Task: estimate the HSE06 result for FeCuAl [P4/nmm] (remark: doubtful: it includes the strain energy of another functional's geometry).
Answer: energy of formation -0.18 eV/atom

Q: What does HSE06+D3 give for an ultrathin sheet of InAgP2Se6 [P-31c] (1 ML)?
A: The electron affinity is 4.09 eV.

Q: What does r2SCAN+SOC give for InPd2Yb2 [P4/mbm] (remark: doubtful: the average over energy may be far from the value at the Fermi level itself, and can even change the other way)?
A: The density of states within about 0.4 eV of the Fermi level is 3.923 states/eV per atom.

Task: estimate the LDA result for the (100) surface of CsNa2H3 [Immm] (8.2 Å film).
Answer: ionization energy 3.63 eV